Formula & System & Theory & Remark & Result \\
\hline
dehydrated surface of amorphous SiO$_{2}$ bearing strained, exposed Si centers and 1.4 free OH groups per square nanometer & reaction C6H6N* + H2 → aniline + H* at a full inhibitor layer of aniline (bound by aniline → C6H6N* + H*; 1.4 per nm²), in-plane cell area 1.45 nm² & r2SCAN+rVV10 & one patch of a glass that a learned potential made; the slab has a lower form & H-N distance at the transition state (a bond that the reaction forms) 1.24 Å; H-Si distance at the transition state (a bond that the reaction forms) 1.84 Å; H-H distance at the transition state (a bond that the reaction breaks) 1.12 Å; N-Si distance at the transition state (a bond that the reaction breaks) 1.84 Å; lower bound on the transition state's imaginary frequency 1378 cm-1; zero-point correction to the transition-state energy (relative to the separated reactants) 0.10 eV \\
distorted bare cubic TaN(100) surface & reaction RuCpEt(CO)2 → C9H9O2Ru* + H* (by C-H scission, with the H going to the surface's N; RuCpEt(CO)2 = dicarbonyl(cyclopentadienyl)(ethyl)ruthenium), in-plane cell area 1.54 nm² & r2SCAN+rVV10 & a structure isn't fully relaxed; the ideal slab's distortion is peculiar to this cell & H-N distance at the transition state (a bond that the reaction forms) 1.25 Å; C-H distance at the transition state (a bond that the reaction breaks) 1.56 Å; lower bound on the transition state's imaginary frequency 1285 cm-1 \\
m-HfO$_{2}$(-111) with surface hydroxyls present as bridging OH (2.3 nm⁻²) and terminal OH (2.3 nm⁻²) & reaction O-H* + HfCp(NMe2)3 → O-Hf(C5H5)(NMe2)2* + HNMe2 (HfCp(NMe2)3 = (cyclopentadienyl)tris(dimethylamido)hafnium), in-plane cell area 1.31 nm² & r2SCAN+rVV10 & - & H-N distance at the transition state (a bond that the reaction forms) 1.49 Å; Hf-O distance at the transition state (a bond that the reaction forms) 2.28 Å; O-H distance at the transition state (a bond that the reaction breaks) 1.08 Å; Hf-N distance at the transition state (a bond that the reaction breaks) 2.19 Å; lower bound on the transition state's imaginary frequency 120 cm-1; zero-point correction to the transition-state energy (relative to the separated reactants) -0.02 eV \\
clean TiN(100) & reaction C2H5S2* → C2H4S + S* + H* at a full inhibitor layer of 1,2-ethanedithiol (bound by ethanedithiol → C2H5S2* + ½ H2; 3.4 per nm²), in-plane cell area 1.78 nm² & r2SCAN+rVV10 & - & H-N distance at the transition state (a bond that the reaction forms) 1.08 Å; S-C distance at the transition state (a bond that the reaction breaks) 2.13 Å; C-H distance at the transition state (a bond that the reaction breaks) 1.93 Å; lower bound on the transition state's imaginary frequency 393 cm-1 \\
hydroxylated w-ZnO(0001) with 5.6 bridging OH nm⁻² & reaction O-H* + Hf(NEtMe)4 → O-Hf(NEtMe)3* + HNEtMe (Hf(NEtMe)4 = tetrakis(ethylmethylamido)hafnium), in-plane cell area 1.08 nm² & r2SCAN+rVV10 & crowded by its periodic images; other bonds change too; the polar slab has an unscreened field & H-N distance at the transition state (a bond that the reaction forms) 1.42 Å; Hf-O distance at the transition state (a bond that the reaction forms) 2.10 Å; O-H distance at the transition state (a bond that the reaction breaks) 1.10 Å; Hf-N distance at the transition state (a bond that the reaction breaks) 2.36 Å; lower bound on the transition state's imaginary frequency 370 cm-1; zero-point correction to the transition-state energy (relative to the separated reactants) 0.02 eV \\
β-Si3N4(0001) with 6.0 Si-H and 6.0 NH per nm² & reaction Si-H* + HfCp(NMe2)3 → Si-Hf(C5H5)(NMe2)2* + HNMe2 (HfCp(NMe2)3 = (cyclopentadienyl)tris(dimethylamido)hafnium), 1.50 nm² cell & r2SCAN+rVV10 & - & H-N distance at the transition state (a bond that the reaction forms) 1.12 Å; Hf-Si distance at the transition state (a bond that the reaction forms) 4.26 Å; Si-H distance at the transition state (a bond that the reaction breaks) 2.25 Å; lower bound on the transition state's imaginary frequency 35 cm-1 \\
Ge(100)-(2×1) with H-Ge-Ge-H surface dimers (one H per dimer atom) & reaction Ge-H* + Hf(NMe2)4 → Ge-Hf(NMe2)3* + HNMe2 (Hf(NMe2)4 = tetrakis(dimethylamido)hafnium), in-plane cell area 1.28 nm² & r2SCAN+rVV10 & - & H-N distance at the transition state (a bond that the reaction forms) 1.46 Å; Hf-Ge distance at the transition state (a bond that the reaction forms) 4.39 Å; Ge-H distance at the transition state (a bond that the reaction breaks) 1.74 Å; Hf-N distance at the transition state (a bond that the reaction breaks) 2.13 Å; lower bound on the transition state's imaginary frequency 738 cm-1; zero-point correction to the transition-state energy (relative to the separated reactants) 0.02 eV \\
bare C54-TiSi$_{2}$(001) slab & reaction C6H6N* + H2O → aniline + OH* at a full inhibitor layer of aniline (bound by aniline → C6H6N* + H*; 4.5 per nm²), in-plane cell area 1.57 nm² & r2SCAN+rVV10 & the saddle may be that of another motion; the slab has a lower form & H-N distance at the transition state (a bond that the reaction forms) 1.85 Å; O-H distance at the transition state (a bond that the reaction breaks) 0.98 Å; N-Ti distance at the transition state (a bond that the reaction breaks) 2.01 Å; lower bound on the transition state's imaginary frequency 77 cm-1; zero-point correction to the transition-state energy (relative to the separated reactants) 0.07 eV \\
AlN(0001), with NH2 on three in four of the top Al atoms and NH3 on the rest, carrying the product of N-H* + Mo(NMe2)4 → N-Mo(NMe2)3* + HNMe2 & reaction Mo(NMe2)3* + H2 → MoH(NMe2)2* + HNMe2, in-plane cell area 1.00 nm² & r2SCAN+rVV10 & the polar slab has an unscreened field; the precursor's own reaction is doubtful; the reference surface relaxed to a lower form & H-N distance at the transition state (a bond that the reaction forms) 1.47 Å; Mo-H distance at the transition state (a bond that the reaction forms) 1.88 Å; H-H distance at the transition state (a bond that the reaction breaks) 0.91 Å; Mo-N distance at the transition state (a bond that the reaction breaks) 2.30 Å; lower bound on the transition state's imaginary frequency 670 cm-1; zero-point correction to the transition-state energy (relative to the separated reactants) 0.15 eV \\
amorphous MoO3 with 4.1 OH per nm² (a model of molybdenum's native oxide), carrying the product of O-H* + Mo(NMe2)4 → O-Mo(NMe2)3* + HNMe2 & reaction Mo(NMe2)3* + H2 → MoH(NMe2)2* + HNMe2, in-plane cell area 1.46 nm² & r2SCAN+rVV10 & its electronic state is in doubt; one patch of a glass that a learned potential made; the precursor's own reaction is doubtful & H-N distance at the transition state (a bond that the reaction forms) 1.33 Å; Mo-H distance at the transition state (a bond that the reaction forms) 1.89 Å; H-H distance at the transition state (a bond that the reaction breaks) 1.08 Å; Mo-N distance at the transition state (a bond that the reaction breaks) 2.09 Å; lower bound on the transition state's imaginary frequency 1352 cm-1; zero-point correction to the transition-state energy (relative to the separated reactants) 0.13 eV \\
Cu(111) (clean surface) & reaction C2H2N3* + H2 → triazole + H* at a full inhibitor layer of 1,2,4-triazole (bound by triazole → C2H2N3* + ½ H2; 5.4 per nm²), in-plane cell area 1.48 nm² & r2SCAN+rVV10 & an unconfirmed saddle & H-N distance at the transition state (a bond that the reaction forms) 1.78 Å; H-H distance at the transition state (a bond that the reaction breaks) 0.82 Å; N-Cu distance at the transition state (a bond that the reaction breaks, shorter of two) 1.95 Å; N-Cu distance at the transition state (a bond that the reaction breaks, longer of two) 3.12 Å; lower bound on the transition state's imaginary frequency 52 cm-1 \\
2×1 reconstruction of the Si$_{0.5}$Ge$_{0.5}$ (100) surface terminated with one hydrogen per dimerized atom & reaction Ge-H* + HfCp(NMe2)3 → Ge-Hf(C5H5)(NMe2)2* + HNMe2 (HfCp(NMe2)3 = (cyclopentadienyl)tris(dimethylamido)hafnium), in-plane cell area 1.22 nm² & r2SCAN+rVV10 & one random arrangement of the alloy & H-N distance at the transition state (a bond that the reaction forms) 1.44 Å; Hf-Ge distance at the transition state (a bond that the reaction forms) 4.47 Å; Ge-H distance at the transition state (a bond that the reaction breaks) 1.76 Å; Hf-N distance at the transition state (a bond that the reaction breaks) 2.14 Å; lower bound on the transition state's imaginary frequency 802 cm-1; zero-point correction to the transition-state energy (relative to the separated reactants) 0.01 eV \\
amorphous-like RuO$_{2}$ layer on Ru(0001) with 3.8 surface OH per nm² (modelling Ru's native oxide) & reaction O-H* + Mo(NtBu)2(NMe2)2 → O-Mo(NtBu)2(NMe2)* + HNMe2 (Mo(NtBu)2(NMe2)2 = bis(tert-butylimido)bis(dimethylamido)molybdenum), in-plane cell area 1.57 nm² & r2SCAN+rVV10 & one patch of a glass that a learned potential made & H-N distance at the transition state (a bond that the reaction forms) 1.38 Å; Mo-O distance at the transition state (a bond that the reaction forms) 2.08 Å; O-H distance at the transition state (a bond that the reaction breaks) 1.12 Å; Mo-N distance at the transition state (a bond that the reaction breaks) 2.13 Å; lower bound on the transition state's imaginary frequency 524 cm-1; zero-point correction to the transition-state energy (relative to the separated reactants) 0.07 eV \\
OH-terminated a-TiO$_{2}$ (4.1 groups/nm²) following O–H* + Mo[N(CH3)2]4(g) → O–Mo[N(CH3)2]3* + HN(CH3)2(g) & reaction Mo(NMe2)3* + H2 → MoH(NMe2)2* + HNMe2, in-plane cell area 1.46 nm² & r2SCAN+rVV10 & one patch of a glass that a learned potential made; the precursor's own reaction is doubtful & H-N distance at the transition state (a bond that the reaction forms) 1.32 Å; Mo-H distance at the transition state (a bond that the reaction forms) 1.88 Å; H-H distance at the transition state (a bond that the reaction breaks) 1.06 Å; Mo-N distance at the transition state (a bond that the reaction breaks) 2.07 Å; lower bound on the transition state's imaginary frequency 1146 cm-1; zero-point correction to the transition-state energy (relative to the separated reactants) 0.14 eV \\